r2SCAN+rVV10 gives HfS2 in P-3m1 (1T polytype, pulled in tension in the [10-10] direction, other stresses relaxed) a distance between the Hf-S neighbours that the load stretches most (at 0% tensile strain) of 2.540 Å, a distance between the Hf-S neighbours that the load stretches most (at 1% tensile strain) of 2.549 Å, a distance between the Hf-S neighbours that the load stretches most (at 2.5% tensile strain) of 2.564 Å, a distance between the Hf-S neighbours that the load stretches most (at 5% tensile strain) of 2.590 Å, a distance between the Hf-S neighbours that the load stretches most (at 7.5% tensile strain) of 2.619 Å and a distance between the Hf-S neighbours that the load stretches most (at 10% tensile strain) of 2.651 Å.